First-principles data

Formula & Space group & System & Functional & Remark & Result \\
\hline
amorphous InGaZnO_x (In/Ga/Zn molar ratio 10/1/1) & - & O atom (bonded to 3 In and 1 Ga; to 4 In without the defect; 2.38 Å from the defect) at an O vacancy (charge 0; the missing O was bonded to 2 Ga and 1 Zn; nearest metals Ga at 1.5 Å, Ga at 1.7 Å, Zn at 2.1 Å, Ga at 3.2 Å and In at 3.5 Å) & LAK on r2SCAN geometries & such values missed their lab check; a learned potential made the glass; it may ionize in a larger cell & ¹⁷O NMR quadrupolar coupling parameter C_Q -2.36 MHz \\
HF/Ir(100) adsorption system & - & - & r2SCAN+rVV10//rev-vdW-DF2 & the same calculation in rev-vdW-DF2 missed its lab check & E$_{ads}$ (negative if bound) -0.25 eV \\
atomic N adsorbed on Ge(111), with one H on each top Ge atom & - & coverage 0.80 per nm², reacted: NH (with H from the surface, on Ge) & r2SCAN+rVV10 & not checked against measurements; other products may be lower & ΔE$_{ads}$, reactive, from the gas phase (exothermic < 0) -3.39 eV \\
initially bare 4H-SiC(11-20), after adsorbing 0.9 HBr per nm² & - & 1.07 nm² cell & r2SCAN+rVV10 & - & avg. Bader partial charge, added Br on 1 Si -0.73 e; mean bonded Br-Si interatomic distance, added Br attached to 1 Si 2.239 Å \\
clean AlN(10$\bar{1}$0) surface & - & ordered monolayer of the alcohol C4H10O (R-OH → RO* + H*, R = butyl, H* on a surface anion), grafting density 2.59 molecules/nm², 2 per simulation cell & BEEF-vdW on rev-vdW-DF2 geometries & not checked against measurements & energy of reaction per attached molecule starting from the unfunctionalised substrate and the gas (negative if downhill) -3.15 eV \\
Rh interstitial in hydrogenated amorphous silicon carbonitride (a-SiCN:H, 21 at.% H) & - & charge state +3, E$_{F}$ at midgap, averaged over the lowest-energy site of each cell & r2SCAN & not checked against measurements; the glass is a bond-switching model; the guest binds to a flaw of the glass in some cells & solution energy with bulk rhodium as the reference state 3.31 eV; solution energy relative to a free Rh atom -2.10 eV \\
extra W atom in hydrogenated amorphous silicon carbide (SiC:H) with 42% H & - & average of the lowest-energy sites of the cells & PBEsol on r2SCAN geometries & not checked against measurements; the glass is a bond-switching model; an electronic state is unsure & charge-state transition level (+/0) referenced to the VBM 0.37 eV \\
reaction MoH2(Cp)* → MoH2* + (Cp)* on Mo/Si-terminated tetragonal MoSi2(110) & - & - & rev-vdW-DF2 & this method missed its lab check & intrinsic activation energy of the surface step, from the adsorbed reactant 1.93 eV \\
gaseous WO & - & name: tungsten monoxide & CCSD(T)//ωB97X-D3(BJ) & includes a large, rough spin-orbit shift; a ground state's spin is unsure & adiabatic electron affinity (AEA) 0.93 eV \\
a single Pd adatom on Al(111) & - & - & r2SCAN+rVV10 & this method missed its lab check on barriers & lowest hopping diffusion barrier 0.057 eV \\
baddeleyite-type hafnia & - & Cu$_\text{i}$-Ca$_\text{Hf}$ associate, lowest-energy configuration for each charge state & HSE06 & not checked against measurements & charge-state transition level (+/0) referenced to the VBM 1.09 eV; pressure dependence of the (+1/0) level above E$_{V}$, d(E$_{T}$ − E$_{V}$)/dP -1 meV/GPa; pressure dependence of the (+1/0) level depth below E$_{C}$, d(E$_{C}$ − E$_{T}$)/dP 1 meV/GPa \\
zirconium dioxide & Pca2$_{1}$, #29 & Co$_\text{i}$ & HSE06 & - & shortest Co–O separation, defect charge -3 1.97 Å \\